Crystal & Space group & System & Theory & Remark & Result \\
\hline
adsorbate-free W(110) surface & - & ordered monolayer of the alkyne C6H10 (R-C≡CH → RCC* + ½ H2, R = butyl) & r2SCAN+rVV10 on rev-vdW-DF2 geometries & not checked against measurements; a small difference, which magnifies errors & energy change per molecule added on taking the packing density from 3.54 to 4.04 per nm² (negative if energy is released) -3.3 eV; energy change per molecule added on taking the packing density from 4.04 to 4.72 per nm² (negative if energy is released) -4.0 eV \\
H at the Σ5 (310)[001] symmetric tilt grain boundary in fcc Ir & - & interstitial, 4.28 solute atoms per nm² & PBEsol + Landauer transport & the same calculation in r2SCAN missed its lab check on pure metals' clean boundaries; may not be converged & change in specific resistance relative to the clean grain boundary 0.007 fΩ m²; resistance-area product 0.791 fΩ m²; mean reflection coefficient for electrons 61.9 %; Landauer–Büttiker conductance per unit area 0.7829 ×10¹⁵ S/m² \\
gas-phase reaction ReCp(CO)2(PEt3) → ReCp(CO)2 + PEt3 & - & - & a collision-limit estimate on ωB97M(2)//PBE0-D3(BJ) & not checked against measurements & upper bound on log10(k∞/s⁻¹) at 200 °C -14.7; upper bound on log10(k∞/s⁻¹) at 300 °C -8.6; upper bound on log10(k∞/s⁻¹) at 400 °C -4.3 \\
Co2Al9 & P21/c & r2SCAN structure, axes a < b < c & HSE06 + Boltzmann transport with a constant mean free path & the same calculation in r2SCAN missed its lab check; so anisotropic that a polycrystal's value can lie far from the mean & orientationally averaged weak-field ordinary Hall coefficient at 295 K 4.33 ×10⁻¹⁰ m³/C \\
MgO & Fm-3m & In on Mg's site, charge +1, no free-carrier scattering, 1e20 defects/cm³, 300 K, relaxation-time approximation & PBEsol (partly with r2SCAN force constants) + T-matrix and Boltzmann transport & the same calculation in r2SCAN missed its lab check on dopants that give free carriers; the defect's scattering is probably a little low & 50% accumulation frequency of the lattice thermal conductivity 6.7 THz; MFP below which phonons contribute 50% of the lattice thermal conductivity 22 nm \\
gas-phase reaction [InMe2(NEt2)]2 → 2 InMe2(NEt2) & - & - & ωB97M(2)//PBE0-D3(BJ) & not checked against measurements & 298 K dissociation enthalpy 213.4 kJ/mol \\
OH-terminated α-cristobalite SiO2(101), 4.9 single SiOH/nm² & - & reaction O-AlEt2* → O-Al(CH2CH2)* + C2H6 (hydrogen transfer between ligands; following O-H* + AlEt3 → O-AlEt2* + C2H6; the grafted Al is bonded to one O and one OH of the surface), 1.63 nm² cell & r2SCAN+rVV10 & - & ΔE_ZPE of activation -0.15 eV; ΔE_ZPE of the reaction, with the products at infinite separation -0.08 eV \\
clean In2O3(111) slab with the bixbyite structure & - & reaction In(acac)2* + Hacac(g) → In(acac)3* + H* (on O) at a top In atom (originally bonded to 5 O), 1.78 nm² cell & ωB97M-V//r2SCAN+rVV10 & not checked against measurements; a state may be metastable; crowded by its periodic images & reaction energy of the ligand's uptake -1.21 eV \\
the gas-phase dissociation MoMeF3⁺ → MoF3⁺ + CH3 & - & - & ωB97M-V//ωB97X-D3(BJ) & not checked against measurements & dissociation energy at 0 K 2.99 eV \\
interstitial O in amorphous In-Ga-Zn oxide (In:Ga:Zn = 1:2:1) & - & at a site where it rests at charge 0 as a peroxide ion, with O bonded to Zn at 2.04 Å, Zn at 2.04 Å, Zn at 2.05 Å, and O bonded to Ga at 2.01 Å, In at 2.20 Å & HSE06 (relaxed in HSE06) & a learned potential made the glass; not checked against measurements, and a related check on crystals missed; the RPA puts such levels lower in energy; one site in one model; includes a lasting rearrangement of the glass & (0/2-) CTL below the CBM 1.15 eV \\
substitutional Ag at the Si site 2.6 Å below the Si-terminated (011) surface of MnP-type RhSi & - & axes b < a < c & rev-vdW-DF2 & - & signed vertical distance of Ag above the clean slab's top atoms -2.30 Å; off-site relaxation distance of silver 0.26 Å; closest silver–rhodium contact distance 2.64 Å; closest silver–silicon contact distance 2.74 Å; partial charge on Ag from Bader analysis -0.04 e; maximum host-atom displacement Δr_max 0.54 Å \\
α-As2Te3 & C2/m & W on As's site, on the 4i site with 6 Te neighbours at a mean 2.87 Å & r2SCAN+rVV10 with HSE06 band edges & spin-orbit coupling matters here, and is left out; less sure for a partly filled d or f shell; a charge may not be stable; this method missed its lab check & (3+/2+) CTL above the VBM 0.17 eV; (3+/2+) CTL below the CBM 0.59 eV; (2+/+) CTL above the VBM 0.18 eV; (2+/+) CTL below the CBM 0.58 eV \\
germanium-doped GaAs (F-43m) with a dopant concentration of 3.4×10²⁰ atoms/cm³ (1.56% of the gallium replaced) & - & periodic array of neutral dopants, at the undoped r2SCAN lattice, no spin-orbit coupling & TASK on r2SCAN geometries & not checked against measurements & doped-to-undoped band velocity ratio at the Fermi surface, corrected for supercell band folding 0.96; spectral weight of the unfolded band at the Fermi surface 76 %; germanium admixture in the band at the Fermi energy 1.8 %; projected weight of the undoped band on the atom to be replaced, at the Fermi surface 1.0 % \\
OH-terminated amorphous HfO2 (6.7 OH nm⁻²) & - & reaction O-H* + Hf(NMe2)4 → O-Hf(NMe2)3* + HNMe2 (Hf(NMe2)4 = tetrakis(dimethylamido)hafnium) at a full inhibitor layer of trichloro(propyl)silane (bound by Si(nPr)Cl3 + H* → SiC3H7Cl2* + HCl; 2.5 per nm²), 1.19 nm² cell & ωB97M-V//r2SCAN+rVV10 & not checked against measurements; a surface atom is drawn up, over an unknown barrier; one patch of a glass that a learned potential made; other bonds change too; the separated products may be too high & reaction energy between isolated reactants and isolated products -1.70 eV \\
2H-MoS2 & P63/mmc & interstitial P, with the pure elements as reservoirs & hybrid DFT (HSE06) & a lower state may be missing; not checked against measurements & defect formation energy at mid-gap 2.85 eV; most stable charge state with the Fermi level at midgap -1 e; formation energy E_f of the defect with charge 0 for a Fermi level at the top of the valence band 3.40 eV; formation energy E_f of the defect with charge -1 for a Fermi level at the top of the valence band 3.57 eV \\
bare Cu(111) & - & ordered monolayer of the phosphonic acid C12H27O3P (R-PO(OH)2 → RPO3H* + ½ H2, R = dodecyl) & BEEF-vdW on rev-vdW-DF2 geometries & not checked against measurements; a small difference, which magnifies errors & energy change per molecule added on taking the packing density from 3.64 to 4.55 per nm² (negative if energy is released) -1.3 eV; energy change per molecule added on taking the packing density from 4.55 to 5.21 per nm² (negative if energy is released) -0.9 eV \\